Simulation summary

crystal	symmetry	functional	result
CaMgZnF6	P-31c	r²SCAN	bulk over shear modulus 2.33; longitudinal sound speed 6.07 km/s; transverse sound speed 3.17 km/s; mean sound speed 3.55 km/s; Debye temperature 453 K; minimum lattice thermal conductivity 1.3 W/(m K)
trigonal Sr6N3Br2Cl	P-3m1	r²SCAN	mean Bader charge (Sr) 1.44 e; mean Bader charge (N) -2.02 e; mean Bader charge (Br) -0.85 e; mean Bader charge (Cl) -0.87 e
Sr2Ga2Al3	C2/m	r²SCAN	theoretical band gap 0.00 eV
tetragonal Rh5CoLa8	I-4	r²SCAN	nearest neighbours (La–Co) 2.76 Å; nearest neighbours (La–Rh) 2.82 Å
tetragonal ReCs2IBr5	I4mm	r2SCAN+rVV10	field gradient Vzz (Cs) -1.11 ×10²¹ V/m²; field gradient's asymmetry (Cs) 0.26; quadrupole coupling size (Cs) 0.092 MHz; highest NQR line (Cs) 0.020 MHz; field gradient Vzz (Re) 1.16 ×10²¹ V/m²; field gradient's asymmetry (Re) 0.00
tetragonal SnInSr2	P4/mmm	r²SCAN	reflectance (450 nm) 49 %; reflectance (550 nm) 58 %; reflectance (633 nm) 66 %; reflectance (650 nm) 68 %
tetragonal SnPtPdNi	P4/nmm	r²SCAN	electrons per atom (filled shells, Ni 3d) 8.9; band centre from the Fermi level (filled shells, Ni 3d) -1.62 eV; electrons per atom (filled shells, Pd 4d) 9.4; band centre from the Fermi level (filled shells, Pd 4d) -3.07 eV; electrons per atom (filled shells, Pt 5d) 9.1; band centre from the Fermi level (filled shells, Pt 5d) -3.29 eV
orthorhombic NbCa2O3N	Cmc21	r²SCAN	mean Bader charge (Ca) 1.57 e; mean Bader charge (Nb) 2.61 e; mean Bader charge (O) -1.38 e; mean Bader charge (N) -1.60 e
tetragonal In8FeSc2	P4/mmm	r²SCAN	largest spin moment within a sphere 2.48 μB
tetragonal Al2PtRu	P4/mmm	r²SCAN	plasma frequency 4.97 eV; rms Fermi velocity 9.77 ×10⁵ m/s; resistivity times mean free path 20.0 ×10⁻¹⁶ Ω m²; lowest plasma frequency 4.81 eV; highest plasma frequency 5.27 eV; resistivity times mean free path along best axis 17.8 ×10⁻¹⁶ Ω m²
orthorhombic In3Ir2Zr2Hf	Amm2	r²SCAN	interband ε2 (0.5 eV) 39; interband ε2 (0.75 eV) 44; interband ε2 (1 eV) 53; interband ε2 (1.25 eV) 39; interband ε2 (1.5 eV) 29; interband ε2 (2 eV) 27
rhombohedral AlPd4Sc2La	R-3m	r²SCAN	permittivity at 633 nm (ε1) -8.1; permittivity at 633 nm (ε2) 9.9
monoclinic Au5Cu2Pd5	C2/m	r²SCAN	elastic constant (C11) 207 GPa; elastic constant (C12) 147 GPa; elastic constant (C13) 148 GPa; elastic constant (C22) 205 GPa; elastic constant (C23) 160 GPa; elastic constant (C33) 194 GPa
monoclinic KAsBr3	C2/m	r2SCAN+rVV10 shifted to the HSE06 gap	onset of direct absorption at 1 per μm 3.63 eV; theoretical onset above band gap 0.33 eV; onset of direct absorption at 10 per μm 4.10 eV; direct absorption at 589 nm 0.00 per μm; efficiency of an ideal solar cell 0.5 μm thick by direct absorption 0.9 %
orthorhombic NbLiFr2Se4	Fddd	r2SCAN+rVV10	mean Bader charge (Fr) 0.82 e; mean Bader charge (Li) 0.87 e; mean Bader charge (Nb) 1.68 e; mean Bader charge (Se) -1.05 e
C2H7N7O	P21/c	r2SCAN+rVV10	electron mass (along a) 5.4 m_e